Simulation summary

amorphous Ga-Zn-O with Ga:Zn = 1:5, Zn atom (neighbours O at 1.90, 1.92, 2.00 and 2.19 Å; nearest metal Ga at 3.06 Å; 2.63 Å from the defect) at interstitial H (charge +1; as a hydroxyl; nearest metals Zn at 2.4 Å, Ga at 2.5 Å, Zn at 2.6 Å, Ga at 2.6 Å and Zn at 2.8 Å) by LAK on r2SCAN geometries (remark: such values missed their lab check; a learned potential made the glass) => ⁶⁷Zn C_Q 27.0 MHz, quadrupolar asymmetry parameter ηQ 0.67
amorphous Ga-Zn-O with Ga:Zn = 1:1, Zn atom (bonded to 5 O at 1.98 to 2.12 Å), defect-free, quenched sample 4 by r2SCAN with semicore states (remark: such values missed their lab check; a learned potential made the glass) => ⁶⁷Zn C_Q 18.6 MHz
amorphous Ga-Zn-O with Ga:Zn = 1:2, Zn atom (bonded to 4 O at 1.86 to 2.28 Å), defect-free, quenched sample 3 by LAK on r2SCAN geometries (remark: such values missed their lab check; a learned potential made the glass) => ⁶⁷Zn C_Q 37.2 MHz
amorphous In-Zn-O with In:Zn = 1:2, Zn atom (bonded to 4 O at 1.92 to 2.12 Å), defect-free, quenched sample 4 by LAK on r2SCAN geometries (remark: such values missed their lab check; a learned potential made the glass) => ⁶⁷Zn C_Q -25.0 MHz